First-principles data

trigonal In₂AuNi (space group P3̄m1, #164) by r2SCAN => theoretical density 10.25 g/cm^3, decomposition energy ΔEd (compound minus competing phases) 31 meV per atom, cohesive energy of the solid 3.42 eV/atom, DOS at the Fermi level 0.40 per eV per atom
orthorhombic NiCeSi₂ (space group Cmcm, #63) by r2SCAN+rVV10 => enthalpy of formation -0.85 eV/atom
tetragonal Pt₄Rh₅ (301) (space group I4/mmm, #139) by r2SCAN => r²SCAN ΔE_ads(O) 0.17 eV, adsorption energy of CO calculated with the r²SCAN functional -2.23 eV, difference in adsorption energy (O minus CO) at the r2SCAN level 2.41 eV
monoclinic Cd₇Hg₈BiO₁₆ (space group C2/m, #12) by HSE06 => volume per atom 17.1 Å³ per atom
orthorhombic Pb₂SrBaO₆ (space group Pmc2₁, #26) by r2SCAN+rVV10 => magnetization M 0.00 μ_B/atom
CaAl2Si2-type Mg₂BaAs₂ by r2SCAN => enthalpy of formation -1.16 eV/atom
rhombohedral Al₂NiTi₃C (space group R3m, #160), nonmagnetic calculation by r2SCAN => enthalpy of formation -0.71 eV/atom
monoclinic V₂Ca₂O₇ (space group C2/m, #12) by r2SCAN => self-trapped hole (STH) binding energy 0.69 eV, energy of the self-trapped hole level above the valence band maximum 1.87 eV, energy level above the VBM of a hole self-trapped on O 1.87 eV